Calculated properties

- monoclinic hafnium oxide, Sr replacing Hf adjacent to W replacing Hf, charge 0, atom: Sr with 7 O at 2.27 to 2.49 Å, part of the defect: r2SCAN ΔSCF (remark: such values missed their lab check, which had only other elements) core-level Sr 3d binding-energy shift (relative to Sr on Hf's site at charge -2) 0.64 eV, initial-state part of the Sr 3d shift (relative to Sr on Hf's site at charge -2) 0.64 eV, final-state (screening) part of the Sr 3d shift (relative to Sr on Hf's site at charge -2) 0.00 eV